Calculated properties

Task: estimate the r²SCAN result for an O atom (bonded to 2 In and 2 Ga; 2.91 Å from the defect) at an O vacancy holding two H (charge +2; as one H on metal and a hydroxyl; the missing O was bonded to 4 In; nearest metals In at 2.1 Å, In at 2.2 Å, In at 2.5 Å, In at 2.6 Å and Ga at 3.6 Å) in amorphous indium gallium oxide with an atomic In:Ga ratio of 2:1 (remark: such values missed their lab check; a learned potential made the glass).
Answer: ¹⁷O quadrupole coupling constant (C_Q) 3.18 MHz and quadrupole asymmetry parameter η 0.58

Task: estimate the r²SCAN result for Re migration by the vacancy mechanism in Au [Fm-3m] (path: the lowest for long-range travel, on Au's site, paired with a vacancy of Au) (remark: the same calculation in PBEsol missed its lab check).
Answer: activation volume for migration (positive when the barrier increases with pressure) 4.9 Å^3, strain derivative of the migration barrier for biaxial strain in the (111) plane (tensile positive), minimum over orientations -31 meV/%, dE_m/dε for in-plane biaxial strain, (111) plane (ε > 0 in tension, max. over orientations) -20 meV/%, min. dE_m/dε over orientations (uniaxial stress ∥ [100], tensile ε > 0) -67 meV/% and highest change in migration barrier per unit tensile strain over all orientations, uniaxial stress along [100] 29 meV/%

Q: What does HSE06 give for a Si dangling bond (backed by two Si and one Ge, a model of the Pb1 centre) with added H near the interface of SiO2/Si0.5Ge0.5(001) strained to Si (1.0 Å deep in Si0.5Ge0.5, measured from interface 1) (remark: one site in one model; a lower structure may be missing; this method missed its lab check)?
A: The H passivation (binding) energy vs. interstitial H at 8.4 Å depth in Si0.5Ge0.5, E_F − E_VBM = 0 in Si0.5Ge0.5, positive if bound is 2.38 eV, the ΔE_b (positive if bound) with respect to H_i 8.4 Å deep in the Si0.5Ge0.5, E_F at midgap(Si0.5Ge0.5) is 2.48 eV and the binding energy (bound if positive) versus interstitial H at a depth of 8.4 Å in Si0.5Ge0.5, Fermi energy at the CBM of Si0.5Ge0.5 is 1.89 eV.

Task: estimate the PBE0-D3(BJ)//ωB97X-D3(BJ) result for the gas-phase protolysis SiBr3OCH3 + CH3OH → SiBr2(OCH3)2 + HBr (remark: the same calculation in ωB97M-V missed its lab check on activation energies).
Answer: enthalpic barrier at 298 K from infinitely separated reactants along the singlet reaction path 47.9 kJ mol⁻¹

Q: What does PBEsol in Quantum ESPRESSO on r²SCAN+rVV10 geometries give for a wurtzite GaN(0001) capacitor with short-circuited Rh(111) electrodes (8 cation layers thick, fcc Rh strained to match the film, abrupt interfaces, single domain) (remark: the same calculation in HSE06 missed its lab check; in GaN, electron barriers came out too high and hole barriers too low)?
A: The electron barrier Φ_e at the interface with negative bound polarization charge is 0.98 eV, the n-type SBH (polarization into the interface) is 1.15 eV, the hole barrier height for polarization directed away from the interface is 0.94 eV and the φ_Bp at the interface where P points from the film into the electrode is 0.77 eV.

Q: What does transition-state theory with Eckart tunneling on ωB97M-V//ωB97X-D3(BJ) give for the gas-phase reaction of RhH(CO)3 with Si2H6 giving the oxidative-addition product RhH(SiH3)2(CO)3 (remark: this method missed its lab check on rates; may be far slower at low pressure)?
A: The log10 of the ratio of reaction rate to collision rate at 100 °C in the high-pressure limit is -7.6, the log10 of the ratio of reaction rate to collision rate at 200 °C in the high-pressure limit is -7.1, the log10 of the ratio of reaction rate to collision rate at 300 °C in the high-pressure limit is -6.8 and the log10 of the ratio of reaction rate to collision rate at 400 °C in the high-pressure limit is -6.5.

Q: What does HISS give for F_O in ordered Hf0.5Zr0.5O2 [Pc, no. 7] (O site, 1 Hf + 2 Zr neighbours at a mean 2.11 Å, net moment 0 μB at charge +1 and 1 μB at charge 0, metastable form at charge +1) (remark: such values missed their lab check)?
A: The energy released on relaxing charge state +1 from the equilibrium geometry of charge state 0 to its own is 1.05 eV, the Huang–Rhys factor S for relaxation in charge state +1 from the geometry of charge state 0 is 19, the effective vibrational quantum ħΩ at charge +1 along the generalized coordinate Q between charge states +1 and 0 is 50 meV and the effective vibrational quantum ħΩ at charge 0 along the generalized coordinate Q between charge states +1 and 0 is 46 meV.

Task: estimate the RPBE on rescaled r²SCAN geometries result for mode I cleavage on (110) in nickel monosilicide [Pnma, no. 62] (MnP-type lattice (b shortest, c longest axis), corrugated cut interlocking by 0.40 Å, Si-terminated on both faces) (remark: not checked against measurements).
Answer: Griffith work of fracture after relaxation in a 1×1 in-plane cell (both fracture surfaces together) 3.03 J m-2

Q: What does r²SCAN give for an O atom (bonded to 3 Ga; 2.69 Å from the defect) at an O vacancy holding one H (charge +1; as H on metal; the missing O was bonded to 3 Ga; nearest metals Ga at 1.8 Å, Ga at 2.1 Å, Ga at 2.4 Å, Ga at 3.2 Å and Ga at 3.5 Å) in am-Ga2O3 (remark: such values missed their lab check; a learned potential made the glass)?
A: The ¹⁷O quadrupole coupling constant (C_Q) is 4.87 MHz and the quadrupole asymmetry parameter η is 0.39.

Q: What does LAK on r²SCAN geometries give for an In atom (bonded to 5 O; to 6 O without the defect; 2.21 Å from the defect) at an O vacancy (charge +2; the missing O was bonded to 3 In; nearest metals In at 2.2 Å, In at 2.5 Å, In at 3.1 Å, Ga at 3.5 Å and In at 3.5 Å) in amorphous oxide with a metal composition of In:Ga:Zn = 3:1:1 (remark: such values missed their lab check, which had only other elements; a learned potential made the glass)?
A: The ¹¹⁵In quadrupolar coupling constant C_Q is -144 MHz.

Task: estimate the HSE06 result for W_Si in 3C-carborundum [F-43m, no. 216] (total magnetic moment 0 μB for q = +2 and 1 μB for q = +1).
Answer: ΔQ (+2/+1) 0.59 amu^½ Å and maximum atomic displacement between charge states +2 and +1 0.05 Å

Q: What does PBEsol at r²SCAN's lattice give for N_O in cubic yttrium sesquioxide (charge +4, C1 symmetry, local vibrational mode: the 2nd highest of 3, an asymmetric O-N-O stretch) (remark: its lab check passed, but had no case like this)?
A: The harmonic wavenumber is 919 cm⁻¹.

Task: estimate the r²SCAN result for an In atom (bonded to 6 O; 2.43 Å from the defect) at an O vacancy holding two H (charge +2; as one H on metal and a hydroxyl; the missing O was bonded to 3 Ga; nearest metals Ga at 1.9 Å, Ga at 2.2 Å, Ga at 2.3 Å, In at 3.5 Å and Ga at 3.7 Å) in amorphous indium gallium oxide with an atomic In:Ga ratio of 1:5 (remark: such values missed their lab check, which had only other elements; a learned potential made the glass).
Answer: ¹¹⁵In quadrupolar coupling constant C_Q 209 MHz and quadrupole asymmetry parameter η 0.81

Q: What does B3LYP-D4/C-PCM give for the transition state in the aqueous oxidation of the Si-H bond of SiH2(GeH3)-H (a cluster model of SiGe) by H2O2 with HCl (3 further explicit waters, etchant at 1 mol/L, its parts already together, one-step oxidation; at this point: Si-O forms, H-O forms, Si-H breaks, O-O breaks and H transfer)?
A: The internuclear distance of the scissile Si–H bond to the leaving group is 1.576 Å, the imaginary frequency (absolute value) is 800 cm⁻¹, the bond-forming Si–O distance is 2.939 Å and the angle of the bond being formed to the leaving-group bond is 9 °.

Task: estimate the harmonic transition-state theory on rev-vdW-DF2 result for bond scission in SiH3Cl* giving SiH3* + Cl* on Si-terminated tetragonal WSi2(112) after adsorption of an additional 14.5 Si atoms nm⁻² (periodic surface cell of 1.24 square nanometres) (remark: this method missed its lab check on clean surfaces' barriers; the surface itself rearranges; the layer rearranges into a lower form than its reference; an adsorbed state may be short-lived; the search may have missed a lower arrangement of the layer).
Answer: log10 of the forward rate coefficient in s⁻¹ at 200 °C 5.9, log10 of the forward rate coefficient in s⁻¹ at 300 °C 6.9 and log10 of the forward rate coefficient in s⁻¹ at 400 °C 7.6

Q: What does LAK on r²SCAN geometries give for cubic SrTiO3 (Pm-3m) doped with Ce on 6.25% of the Sr sites (1.0×10²¹ cm⁻³) (without spin-orbit coupling, periodic arrangement of neutral dopant atoms, undoped bulk r2SCAN cell dimensions) (remark: not checked against measurements; forms that distort the whole host were lower)?
A: The band velocity at E_F normalised to the undoped value after correction for band folding by the dopant array is 0.98, the Bloch spectral weight of the unfolded band at the Fermi level E_F is 99 %, the cerium admixture in the band at the Fermi energy is 0.6 % and the wavefunction weight of the undoped band on the replaced atom at k_F is 0.1 %.

Task: estimate the RPBE ΔSCF on r²SCAN+rVV10 geometries result for a surface N atom (bonded to 5 Ti, and to Zr of the adsorbate; 0.1 Å above the adsorbate-free surface's top heavy atom) beside the adsorbed product of the step Zr(NMe2)4 → Zr(NMe2)3* + NMe2* on clean (100) surface of TiN (surface concentration Γ = 0.86 nm⁻²) (remark: its lab check passed, but had no case like this; the program warned about the relaxation's electronic state; the product may have lower forms).
Answer: N 1s core-level binding energy (CLBE, Fermi-level reference, aligned to one measured peak) 397.45 eV and N 1s binding energy shift relative to the substrate peak 0.23 eV

Q: What does r²SCAN give for O at an interstitial site in amorphous In-Ga-Zn oxide (In:Ga:Zn = 2:1:2 at. ratio) (q = -1, O bound to Ga (2.06 Å), In (2.26 Å) and In (2.27 Å)) (remark: a learned potential made the glass; a lower form of another sort isn't counted)?
A: The Bader charge on that O atom is -0.96 e.

Task: estimate the result of a mean-field microkinetic model on optB88-vdW//rev-vdW-DF2 (worse than guessing on published processes) for thermal ALD of HfN on Hf/N-terminated HfN(100) from Hf(N(CH3)2)4, then NH3, then H2 (doses: 10 Pa for 2 s then 100 Pa for 10 s then 100 Pa for 10 s, with 5 s purges) (remark: this model missed its lab check; the model lacks some of a nitride's states, so a lack of growth may be false; growth from the precursor alone may be false; the model has no sink for the precursor's carbon, so any that stays limits growth; unlimited, CVD-like growth from an endless supply of gas, off the film's composition, with solid C favoured).
Answer: net Hf gain per ALD cycle at a substrate temperature of 400 °C 4.8 atoms/nm² and net N gain per ALD cycle at a substrate temperature of 400 °C 6.2 atoms/nm²

Q: What does HSE06 give for the F_O–Al_Si center in low quartz (silicon(IV) oxide) (ground-state configuration in each charge state) (remark: not checked against measurements)?
A: The relaxation volume in charge state 0 is 9.9 Å^3, the strain derivative of the formation energy in charge state 0 under tensile biaxial strain in the (001) plane is -38 meV/%, the rate of change of the formation energy with uniaxial-stress tensile strain along [100], q = 0, lowest value over orientations is -29 meV/% and the highest slope of formation energy vs. tensile strain among defect orientations, uniaxial stress along [100], charge 0 is -4 meV/%.

Q: What does HSE06-D3//r²SCAN+rVV10 give for SiMe3Cl adsorbed on fluorinated bixbyite In2O3(111), with 10.1 F per nm² (coverage 0.56 × 10¹⁴ cm⁻², molecular state) (remark: not checked against measurements; one of several forms of this termination; at best metastable, as a reacted form is lower in r2SCAN+rVV10)?
A: The ΔE_ads (negative means binding) is -0.93 eV.

Task: estimate the HSE06 result for In on Si's site with added H near the interface of SiO2 on Si0.75Ge0.25(001) strained to Si (3.5 Å deep in Si0.75Ge0.25, measured from interface 1) (remark: one site in one model).
Answer: total spin moment in charge state 0 0.00 μB

Q: What does LAK on r²SCAN geometries give for an O atom (bonded to 3 Ga; 2.65 Å from the defect) at an O vacancy with one H 3.0 Å away (charge +1; as H on metal; the missing O was bonded to 2 In and 2 Ga; the metals nearest to the vacant site are In at 2.2 Å, Ga at 2.4 Å, Ga at 2.4 Å, In at 2.8 Å and Ga at 3.4 Å) in amorphous indium gallium oxide with an atomic In:Ga ratio of 1:1 (remark: such values missed their lab check; a learned potential made the glass)?
A: The ¹⁷O quadrupole coupling constant (C_Q) is 3.86 MHz.

Q: What does PBEsol ΔSCF on HSE06 geometries give for an O atom (bonded to 3 Al at 1.79 to 1.82 Å; 2.6 Å from the defect's centre; 5.3 Å into the amorphous Al2O3 from the other interface) at an O vacancy with added N (charge 0; spin moment 1 μB; 5.2 Å into the amorphous Al2O3 from the interface) in a stack of amorphous InGa3Zn2O8 with an amorphous Al2O3 overlayer (remark: atoms' shifts narrowly missed their lab check; one small model of the interface; includes a wider rearrangement of the stack)?
A: The O 1s ΔBE, initial-state part (with defect minus without, same atom) is 0.02 eV and the final-state relaxation contribution to the O 1s BE shift vs. the same atom with no defect is -0.17 eV.

Q: What does r²SCAN give for the Si_Hf–F_O center in zircon-type hafnium(IV) silicate (charge 0, C1 symmetry, local vibrational mode: the only one, mainly a stretch of Si-F, in a phonon gap) (remark: its lab check passed, but had no case like this)?
A: The Δω_harm (²⁸Si→³⁰Si, one Si at 1.62 Å from defect F) is -10.1 cm⁻¹.

Task: estimate the RPBE//rev-vdW-DF2 result for the reaction SiH3CH3* → CH3* + SiH3* on Si-terminated PtSi(011) (axes b < a < c) precovered with 17.7 Pt per nm² (1.58 nm² cell) (remark: an adsorbed state may be short-lived; it may split as it lands; only an estimate, as no saddle converged; the reactant is unbound in this method, so this means little).
Answer: transition-state energy relative to the adsorbed reactant 0.94 eV

Q: What does r²SCAN give for the H_i–Ga_Mg center in rock salt magnesium monoxide (ground-state configuration in each charge state) (remark: not checked against measurements)?
A: The relaxation volume in charge state -2 with the Fermi level at the valence band maximum is 25.7 Å^3, the relaxation volume at charge -2, Fermi level at the bottom of the conduction band is 6.1 Å^3, the formation energy shift per percent of tensile biaxial (001) strain, q = -2, at E_F = E_V is -371 meV/%, the strain derivative of the defect formation energy for uniaxial stress along [110] (tensile strain positive), charge state -2, E_F at the VBM, minimum over defect orientations is -177 meV/% and the maximum strain derivative of the defect formation energy over orientations, uniaxial tension along [110], charge state -2, Fermi level at the VBM is -175 meV/%.

Q: What does PBEsol on HSE06 geometries give for a vacancy of O next to a vacancy of O in rutile GeO2 [P42/mnm] (charge +1, spin 1/2, about C2h symmetry, nucleus: O with 3 Ge at 1.88 to 1.93 Å, 1.93 Å from the atom with the most spin, mean of 2 alike)?
A: The ¹⁷O hyperfine coupling (A_xx + A_yy + A_zz)/3 is -5.63 MHz, the anisotropic part b of the ¹⁷O hyperfine interaction (A∥ = a_iso + 2b) is -0.94 MHz, the ¹⁷O nuclear quadrupole coupling e²Qq/h is 8.16 MHz and the N↑ − N↓ in the atom's Voronoi cell is 0.005 electrons.

Task: estimate the HSE06 result for Au_i migration in cubic gallium monophosphide (path: the lowest for long-range travel, charge -1) (remark: not checked against measurements).
Answer: migration barrier E_m 1.21 eV

Q: What does HISS give for an O vacancy with added NH near the interface of amorphous HfO2 on amorphous InGa3Zn2O8 (0.7 Å into the amorphous InGa3Zn2O8 from interface 1) (remark: one site in one model; shallow levels aren't counted; the passivant doesn't stay bonded at the defect; the defect moves or rebonds away from this site; includes a wider rearrangement of the stack; a more oxidized form may be more stable)?
A: The equilibrium charge state for E_F = E_VBM of a-InGa3Zn2O8 is 6 e.

Q: What does r²SCAN+rVV10 give for O3 on fluorine-treated hexagonal La2O3(0001), F density 15.0 nm⁻² (coverage 0.83 × 10¹⁴ cm⁻², molecular state) (remark: not checked against measurements; one of several forms of this termination; the surface is metastable, as it has a lower form; a bond of the surface opens)?
A: The ΔE_ads (negative means binding) is -0.72 eV.

Q: What does LAK ΔSCF on r²SCAN geometries give for an O atom (of a hydroxyl; neighbours In at 2.21 Å (which has 6 O), In at 2.30 Å (5 O), In at 2.37 Å (6 O); H at 0.970 Å; 0.97 Å from the defect) at interstitial H (charge +1; as a hydroxyl; nearest metals In at 2.6 Å, In at 2.6 Å, In at 2.9 Å, In at 3.4 Å and In at 3.5 Å) in amorphous indium zinc oxide with an atomic In:Zn ratio of 2:1 (remark: a learned potential made the glass; without the cell's charged background, about 0.2 eV higher per unit of positive charge)?
A: The core-electron binding energy shift ΔCEBE of O 1s from the O mean in the defect-free film is 2.02 eV.